| formula | case | functional | remark | highest phonon wavenumber at q = 0 (without LO–TO splitting) [cm-1] |
|---|---|---|---|---|
| TiSnSSe3 | atomically thin sheet | LDA | without LO-TO splitting | 358 |